Simulation summary

When Sc3Co2In4 (P-6) is calculated with DFT (r2SCAN), the elongation ratio of the Wulff shape is 1.02, the equilibrium morphology flatness is 1, the surface area fraction of the dominant form on the equilibrium crystal shape is 57 %, the surface energy weighted by Wulff facet area fractions is 1.23 J/m^2, the energy of formation for a particle 5 nanometres in size is -0.210 eV atom⁻¹ and the Wulff shape sphericity Ψ is 0.95.